Calculated properties

Calculations on Al3 Cd2 Cr1 S8 (space group R-3m, No. 166) with PET-OMat-S (machine-learned potential) yield a formation energy of -0.90 eV/atom.

With PET-MAD-S 1.6 (machine-learned potential), we obtain for a neutral Zr monovacancy (V_{Zr}) in Hf1 N3 Ti1 Zr1 (space group I4mm, No. 107) (30-atom supercell, referenced to the pure elements) a formation energy of 2.77 eV.